Computed values

When rhombohedral boron nitride (shear strain of +1.5% between the [1-100] and [11-20] directions) is calculated with vdW-DF-C09, the m_e* is 0.50 m_0.